First-principles data

* clean Cu(111) compared with amorphous SiO2 with an OH density of 4.1 nm⁻², initial uptake of bis(hexafluoroacetylacetonato)copper with no inhibitor, 10 Pa precursor partial pressure: transition-state theory on r2SCAN+rVV10 (no better than guessing on published processes) (remark: this method missed its lab check on sticking probabilities; first steps on ideal surfaces, not a film's selectivity; one patch of a glass that a learned potential made; the limits are for a further step that takes 1 s or no time; the slab has a lower form; this approach missed its lab check on selectivity; uptake on Cu(111) may be too high) minimum log10 ratio of the uptake rate on Cu(111) to that on SiO2 at 150 °C 0.0, upper estimate of log10 of the uptake rate on Cu(111) relative to SiO2 at 150 °C 3.2
* (0001) facet of wurtzite-type ZnO bearing 5.6 bridging hydroxyl (OH) groups per square nanometer, reaction O-H* + HfCp(NMe2)3 → O-Hf(C5H5)(NMe2)2* + HNMe2 (HfCp(NMe2)3 = (cyclopentadienyl)tris(dimethylamido)hafnium), slab cell with a surface area of 1.08 nm²: r2SCAN+rVV10 (remark: other bonds change too; the polar slab has an unscreened field) d(Hf–O) of the new bond in the product 2.14 Å
* bare NiSi(010) surface, indexed in Pnma with b as the shortest axis, reaction C4H9S* → C4H8 + SH* at a full inhibitor layer of butanethiol (bound by BuSH → C4H9S* + H*; 4.4 per nm²), slab cell with a surface area of 1.13 nm²: rev-vdW-DF2//r2SCAN+rVV10 (remark: r2SCAN+rVV10 missed its lab check on layers' densities and losses; the slab has a lower form) energy barrier to reaction 1.41 eV, reaction energy excluding product desorption 0.97 eV, reaction energy ΔE, products fully separated 1.45 eV, desorption energy of the gaseous by-product 0.48 eV
* amorphous SiO2 with 4.1 OH per nm², carrying the product of O-H* + Mo(MeCp)(CO)2(NO) → O-Mo(CO)2(NO)* + MeCpH, reaction Mo(CO)2(NO)* + H2 → MoH(CO)2(NO)* + H* (with that H on an atom that held the fragment), slab cell with a surface area of 1.45 nm²: ωB97M-V//r2SCAN+rVV10 (remark: not checked against measurements; one patch of a glass that a learned potential made; the slab has a lower form) activation energy from the adsorbed state 0.99 eV, ΔE‡ relative to the separated reactants 0.65 eV, E(adsorbed products) − E(separated reactants) 0.34 eV
* a-Al2O3 slab with 7.2 surface OH per nm², reaction O-[C3H9Si]* + WOCl4 → O-WOCl3* + [C3H9Si]Cl at a full inhibitor layer of (dimethylamino)trimethylsilane (bound by SiMe3(NMe2) + H* → SiC3H9* + C2H7N; 2.7 per nm²), less one molecule per cell,, slab cell with a surface area of 1.11 nm²: r2SCAN+rVV10 (remark: one patch of a glass that a learned potential made; the slab has a lower form) d(Si–Cl) of the reacting pair at the TS 2.58 Å, d(W–O) of the reacting pair at the TS 1.96 Å, d(Si–O) of the reacting pair at the TS 2.01 Å, d(W–Cl) of the reacting pair at the TS 2.52 Å
* hydroxylated rutile SnO2(110), with 4.7 terminal OH and 4.7 bridging OH per nm², RuO4 adsorbed, 1.29 nm² cell, gas at 10 Pa: transition-state theory on r2SCAN+rVV10 (remark: not checked against measurements; sensitive to the slab's thickness) common logarithm of the fraction of sites occupied by the intact molecule at equilibrium at 250 °C, disregarding reactions -7.4
* clean copper (100) surface, reaction Ru(EtCp)2 → Ru(EtCp)* + EtCp* (Ru(EtCp)2 = bis(ethylcyclopentadienyl)ruthenium), surface cell area 1.01 nm², p = 10 Pa: transition-state theory on rev-vdW-DF2//r2SCAN+rVV10 (remark: this method missed its lab check on sticking probabilities; crowded by its periodic images; with estimated vibrations) log10 of the net rate per site in s⁻¹ at 150 °C, ignoring competing reactions -12.1, log10 of the net rate per site in s⁻¹ at 250 °C, ignoring competing reactions -10.0, log10 of the net rate per site in s⁻¹ at 350 °C, ignoring competing reactions -8.4, log10 of the net rate per site in s⁻¹ at 450 °C, ignoring competing reactions -7.3
* bare TiN(100), reaction Mo(cht)(CO)3 → C10H7MoO3* + H* (by C-H scission, on the surface's metal atoms; Mo(cht)(CO)3 = tricarbonyl(cycloheptatriene)molybdenum) at a full inhibitor layer of ethanol (bound by EtOH → C2H5O* + ½ H2; 6.7 per nm²), less one molecule per cell,, 1.78 nm² cell, gas at 10 Pa: transition-state theory on optB88-vdW//r2SCAN+rVV10 (remark: not checked against measurements; with estimated vibrations) log k (base 10, k in s⁻¹) for the surface reaction from the adsorbed state at 250 °C -12.1
* distorted bare cubic TaN(100) surface, butanethiol adsorbed, surface cell area 1.54 nm², p = 10 Pa: transition-state theory on optB88-vdW//r2SCAN+rVV10 (remark: not checked against measurements; a structure isn't fully relaxed; its electronic state is in doubt; the ideal slab's distortion is peculiar to this cell) common logarithm of the fraction of sites occupied by the intact molecule at equilibrium at 250 °C, disregarding reactions -1.6
* hydroxylated monoclinic ZrO2(-111), with 4.5 bridging OH per nm², carrying the product of O-H* + RuCpEt(CO)2 → O-RuEt(CO)2* + CpH, reaction RuEt(CO)2* + H2 → RuH(CO)2* + C2H6, slab cell with a surface area of 1.33 nm²: rev-vdW-DF2//r2SCAN+rVV10 (remark: not checked against measurements; the reference surface relaxed to a lower form) E(adsorbed products) − E(separated reactants) -0.63 eV, overall energy change of reaction from isolated reactants to isolated products -0.36 eV, reaction energy including product desorption, relative to the separated reactants, with the surface annealed -0.65 eV, desorption energy of the gaseous by-product 0.28 eV
* clean ruthenium (10-10) surface, reaction MoOCl4 → MoCl4* + O*, slab cell with a surface area of 0.92 nm²: rev-vdW-DF2//r2SCAN+rVV10 (remark: r2SCAN+rVV10 missed its lab check on barriers; a higher saddle may lie on the way; its electronic state is in doubt; r2SCAN+rVV10's magnetism here may be an artefact) ΔE‡ relative to the separated reactants -5.32 eV
* amorphous HfO2 slab with a coverage of 6.7 OH nm⁻², holding the O-Ru(PhEt)(Et-chd·H)* complex from addition of Ru(PhEt)(Et-chd) to O-H*, H2 adsorbed, slab cell with a surface area of 1.19 nm²: transition-state theory on r2SCAN+rVV10 (remark: not checked against measurements; one patch of a glass that a learned potential made; the precursor's own reaction is doubtful) Arrhenius parameter E_a of molecular desorption at 250 °C 0.05 eV, log10 of the frequency factor for molecular desorption in s⁻¹ at 250 °C 13.3, base-10 logarithm of the rate constant for desorption of the intact molecule in s⁻¹ at 150 °C 12.7, base-10 logarithm of the rate constant for desorption of the intact molecule in s⁻¹ at 250 °C 12.9, base-10 logarithm of the rate constant for desorption of the intact molecule in s⁻¹ at 350 °C 12.9, base-10 logarithm of the rate constant for desorption of the intact molecule in s⁻¹ at 450 °C 13.0